DFT results

crystal & case & functional & remark & result \\
\hline
a-SiO2 slab with 4.1 surface OH per nm² & reaction Mo(CO)6 → Mo(CO)5* + CO at a full inhibitor layer of 2,2,6,6-tetramethyl-3,5-heptanedione (enol) (bound by Hthd + OH* → C11H19O2* + H2O; 1.4 per nm²), less one molecule per cell,, at a gas pressure of 10 Pa, in a 1.45 nm² simulation cell & transition-state theory on ωB97M-V//r2SCAN+rVV10 & not checked against measurements; from a constrained structure, not a true saddle; one patch of a glass that a learned potential made; the slab has a lower form; with estimated vibrations & log10 of the net rate per site in s⁻¹, ignoring competing reactions (150 °C) -8.6; log10 of the net rate per site in s⁻¹, ignoring competing reactions (250 °C) -7.1; log10 of the net rate per site in s⁻¹, ignoring competing reactions (350 °C) -6.0 \\
a-Al2O3 slab with 7.2 surface OH per nm² & reaction O-H* + SiHCl3 → O-SiCl3* + H2, at a gas pressure of 10 Pa, in a 1.11 nm² simulation cell & transition-state theory on HSE06-D3(BJ)//r2SCAN+rVV10 & r2SCAN+rVV10 missed its lab check on sticking probabilities; a higher saddle may lie on the way; includes a surface proton's move; one patch of a glass that a learned potential made; other bonds change too; the slab has a lower form; with estimated vibrations & log10 of the net rate per site in s⁻¹, ignoring competing reactions (150 °C) 4.0; log10 of the net rate per site in s⁻¹, ignoring competing reactions (250 °C) 3.4; log10 of the net rate per site in s⁻¹, ignoring competing reactions (350 °C) 2.8; log10 of the net rate per site in s⁻¹, ignoring competing reactions (450 °C) 2.4 \\